{"formula": "Sc2Nb2InC3", "sg": "P63/mmc, No. 194", "xc": "PBEsol", "shear elastic modulus [GPa]": 101, "elastic modulus [GPa]": 249}